{"formula": "Ti3Co3Si2Ge", "sg": "P-6", "xc": "PBE", "magnetic moment per atom [μ_B/atom]": 0.04}
{"formula": "InAlAsSb", "sg": "R3m", "xc": "PBE+D3(BJ)", "theoretical minimum direct energy gap [eV]": 0.147}
{"formula": "Al", "sg": "Fm-3m", "case": "-1% uniaxial strain along [111]", "xc": "r2SCAN", "DOS near E_F (about ±0.2 eV) [states/eV per atom]": 0.361, "average band velocity magnitude at E_F [10⁵ m/s]": 15.34}
{"formula": "Au2BiCl", "sg": "R3m", "xc": "PBE", "DOS near E_F (about ±0.2 eV) [states/eV per atom]": 0.327, "average band velocity magnitude at E_F [10⁵ m/s]": 5.258}